gaseous W(CO)4(CNMe)⁻, anion of: tetracarbonyl(methyl isocyanide)tungsten by ωB97M-V//ωB97X-D3(BJ) → lowest-energy spin multiplicity 2
gaseous Rh(MeCp)(CO)⁻, anion of: carbonyl(methylcyclopentadienyl)rhodium by ωB97M-V//ωB97X-D3(BJ) → lowest-energy spin multiplicity 2
gaseous SnOF⁺, cation of: fluorooxotin by ωB97M-V//ωB97X-D3(BJ) (remark: a ground state's spin is unsure) → lowest-energy spin multiplicity 1
gaseous Cu(guan)2, guan: N,N'-diisopropyl-2-dimethylamidoguanidinato by ωB97M-V//PBE0-D3(BJ) → spin multiplicity 2S+1 of the electronic ground state 2
gaseous ReS⁻, anion of: rhenium monosulfide by ωB97M-V//ωB97X-D3(BJ) → lowest-energy spin multiplicity 5
gaseous Ni(OH)(acac)⁺, cation of: (acetylacetonato)(hydroxo)nickel by ωB97M-V//ωB97X-D3(BJ) (remark: a ground state's spin is unsure; spin-contaminated) → lowest-energy spin multiplicity 2
gaseous Ga(dmap), dmap: 1-dimethylamino-2-propoxo by ωB97M-V//PBE0-D3(BJ) → spin multiplicity 2S+1 of the electronic ground state 1
gaseous SnH(vinyl), name: hydrido(vinyl)tin by ωB97M-V//ωB97X-D3(BJ) → lowest-energy spin multiplicity 1
gaseous TaO⁻, anion of: tantalum monoxide by ωB97M-V//ωB97X-D3(BJ) → lowest-energy spin multiplicity 3
gaseous Hf(MeCp)2⁺, cation of: bis(methylcyclopentadienyl)hafnium by ωB97M-V//ωB97X-D3(BJ) → lowest-energy spin multiplicity 2
gaseous Mo(MeCp)(CO)(NO), name: carbonyl(methylcyclopentadienyl)(nitrosyl)molybdenum by ωB97M-V//ωB97X-D3(BJ) → lowest-energy spin multiplicity 1
gaseous MoO2(OEt)⁻, anion of: ethoxodioxomolybdenum by ωB97M-V//ωB97X-D3(BJ) → lowest-energy spin multiplicity 1
gaseous BH2(CO)⁻, anion of: carbonyldihydridoboron by ωB97M-V//ωB97X-D3(BJ) → lowest-energy spin multiplicity 1
gaseous MoF2(OH)⁻, anion of: difluoro(hydroxo)molybdenum by ωB97M-V//ωB97X-D3(BJ) (remark: a ground state's spin is unsure) → lowest-energy spin multiplicity 3
gaseous Al(CH3CH)(C2H5)2 by ωB97M-V//ωB97X-D3(BJ) → 2S+1 (ground state) 2
gaseous RhCp(OH2), name: aqua(cyclopentadienyl)rhodium by ωB97M-V//ωB97X-D3(BJ) → lowest-energy spin multiplicity 3
gaseous FeBr2(CO)4⁺, cation of: dibromotetracarbonyliron by ωB97M-V//ωB97X-D3(BJ) → lowest-energy spin multiplicity 2
gaseous GeF(NH2)2⁺, cation of: diamidofluorogermanium by ωB97M-V//ωB97X-D3(BJ) → lowest-energy spin multiplicity 1
gaseous FeCl2(CO)⁺, cation of: carbonyldichloroiron by ωB97M-V//ωB97X-D3(BJ) → lowest-energy spin multiplicity 6
gaseous PtCpMe3 by ωB97M-V//PBE0-D3(BJ) → spin multiplicity 2S+1 of the electronic ground state 1
gaseous CoCl2(AsH3)⁻, anion of: (arsine)dichlorocobalt by ωB97M-V//ωB97X-D3(BJ) → lowest-energy spin multiplicity 3
gaseous Rh(O2CH)2⁻, anion of: bis(formato)rhodium by ωB97M-V//ωB97X-D3(BJ) → lowest-energy spin multiplicity 1
gaseous RuO2(NH2O)(OH) by ωB97M-V//ωB97X-D3(BJ) → 2S+1 (ground state) 1
gaseous WI2⁺, cation of: tungsten diiodide by ωB97M-V//ωB97X-D3(BJ) → lowest-energy spin multiplicity 4
gaseous Pd(allyl)H⁺, rearranged, cation of: (allyl)hydridopalladium by ωB97M-V//ωB97X-D3(BJ) → lowest-energy spin multiplicity 2
gaseous PtCp(OH)⁺, cation of: (cyclopentadienyl)(hydroxo)platinum by ωB97M-V//ωB97X-D3(BJ) → lowest-energy spin multiplicity 2
gaseous HfI2 by ωB97M-V//PBE0-D3(BJ) (remark: spin-contaminated) → spin multiplicity 2S+1 of the electronic ground state 1
gaseous NiCl2(AsH3)⁻, anion of: (arsine)dichloronickel by ωB97M-V//ωB97X-D3(BJ) → lowest-energy spin multiplicity 2
gaseous GeBr⁻, anion of: bromogermylidyne radical by ωB97M-V//ωB97X-D3(BJ) → lowest-energy spin multiplicity 3
gaseous InMe(nBu)⁺, cation of: butyl(methyl)indium by ωB97M-V//ωB97X-D3(BJ) → lowest-energy spin multiplicity 1
gaseous Hf(NH2)2(NMe2)⁺, cation of: diamido(dimethylamido)hafnium by ωB97M-V//ωB97X-D3(BJ) → lowest-energy spin multiplicity 1
gaseous ZrMe⁺, cation of: methylzirconium by ωB97M-V//ωB97X-D3(BJ) → lowest-energy spin multiplicity 3